First-principles data

Crystal	Space group	Case	Method	Computed bandgap energy [eV]	experiment
Au2Bi2O2SSe	P4mm	-	HSE06	0.8	-
CsBeAs	C2/m	-	HSE06	2.2	-
ordered Zr0.75Ti0.25S2	R-3m	-	HSE06	0.8	-
Sc5InN6	P2/m	-	HSE06	1.6	-
Y5Te	P4/mmm	-	WC	0.0	-
zircon-type hafnium silicate	-	-1% (100) biaxial strain	HSE06	7.2	unstrained HfSiO4 (amorphous): band gap 6.0 eV
ordered Ge0.5Si0.5C	R3m	[1-100]–[0001] shear strain: +2.4%	GFN1-xTB (tight binding)	0.6	-
boron monoselenide	R-3m	-	PBEsol+D3(BJ)	1.6	-